Within r²SCAN, triclinic VPdCaO5 (No. 2) is found to have a formation enthalpy of -2.15 eV per atom.
Within r²SCAN, orthorhombic Zn3Au2La3 (No. 63) is found to have a formation enthalpy of -0.61 eV per atom.
Within r²SCAN, Co2NiGe2 (Pmma) is found to have a formation enthalpy of -0.12 eV per atom.
monoclinic Pt3Pd4V2 (No. 12) was studied in r²SCAN, where its formation enthalpy equals -0.35 eV per atom.
Within r²SCAN, monoclinic cupric selenate (No. 15) is found to have a formation enthalpy of -0.69 eV per atom. Experimentally, CuSeO4 (phase not stated) has a formation enthalpy of -114.36 kcal/mol (298 K).
CH3O4PZn (R-3) was studied in r2SCAN+rVV10, where its formation enthalpy equals -1.33 eV per atom.
Within r2SCAN+rVV10, monoclinic C13H17NO3 (No. 9) is found to have a formation enthalpy of -0.26 eV per atom.
Within r2SCAN+rVV10, monoclinic C4H12CuN10O8 (No. 14) is found to have a formation enthalpy of -0.26 eV per atom.
C26H38N2 (P-1) was studied in r2SCAN+rVV10, where its formation enthalpy equals -0.10 eV per atom.
rhombohedral In3Rh3Mg (No. 166) was studied in r²SCAN, where its formation enthalpy equals -0.53 eV per atom.
Within r2SCAN+rVV10, monoclinic BeCeRbSe4 (No. 11) is found to have a formation enthalpy of -1.39 eV per atom.
Within r²SCAN, monoclinic Al3Zn2La2 (No. 12) is found to have a formation enthalpy of -0.44 eV per atom.
Within r²SCAN, orthorhombic Pd3GeSe (No. 26) is found to have a formation enthalpy of -0.35 eV per atom.
orthorhombic In3Au2Sr3 (No. 63) was studied in r²SCAN, where its formation enthalpy equals -0.67 eV per atom.
tetragonal Pt9Mn2Sc (No. 123) was studied in r²SCAN, where its formation enthalpy equals -0.71 eV per atom.
Within r2SCAN+rVV10, BaZrSe3 (Pnma) is found to have a formation enthalpy of -1.94 eV per atom.
Within r2SCAN+rVV10, orthorhombic C9H7FN2O (No. 19) is found to have a formation enthalpy of -0.20 eV per atom.
Within r²SCAN, cubic FeWTa2 (No. 225) is found to have a formation enthalpy of -0.01 eV per atom.
rhombohedral InLi2SbBr6 (No. 148) was studied in r2SCAN+rVV10, where its formation enthalpy equals -1.08 eV per atom.
EuIn2Pb (P4/mmm) was studied in r²SCAN, where its formation enthalpy equals -0.48 eV per atom.
rhombohedral GdHCl (No. 166) was studied in r2SCAN+rVV10, where its formation enthalpy equals -1.65 eV per atom.
brownmillerite Co2Ca2O5 (No. 46) was studied in r2SCAN+U, where its formation enthalpy equals -2.12 eV per atom.
tetragonal ZnRh9Mo2 (No. 123) was studied in r²SCAN, where its formation enthalpy equals -0.24 eV per atom.
Within r²SCAN, tetragonal RhVZr2 (No. 123) is found to have a formation enthalpy of -0.46 eV per atom.
Within r2SCAN+rVV10, Gd2H2ICl3 (P3m1) is found to have a formation enthalpy of -1.90 eV per atom.
cubic AlAuPdMn (No. 216) was studied in r²SCAN, where its formation enthalpy equals -0.55 eV per atom.
MgCo6AsP3 (Amm2) was studied in r²SCAN, where its formation enthalpy equals -0.45 eV per atom.
tetragonal Al2GaY (No. 123) was studied in r²SCAN, where its formation enthalpy equals -0.46 eV per atom.
NaCl-type plutonium monoarsenide was studied in r2SCAN+rVV10, where its formation enthalpy equals -1.37 eV per atom.
monoclinic Bi2PdRhBa (No. 11) was studied in r2SCAN+rVV10, where its formation enthalpy equals -0.62 eV per atom.
Within r2SCAN+U, triclinic UTl3I7 (No. 1) is found to have a formation enthalpy of -0.87 eV per atom.
Within r2SCAN+rVV10, monoclinic Mo3S7Cl4 (No. 14) is found to have a formation enthalpy of -0.87 eV per atom.